compound & space group & system & method & DOS within ~0.4 eV of E$_{F}$ [states/eV per atom] \\
\hline
Pd$_{12}$CuIn$_{3}$ & #123 & substitutional mercury impurity at the indium site (site 1 of 2), site fraction 1/6 & r2SCAN+D3(BJ)-ATM+SOC & 0.766 \\
CaRu$_{2}$Zn$_{2}$B & #123 & substitutional copper impurity at the ruthenium site, site fraction 1/8 & r2SCAN+rVV10 & 0.478 \\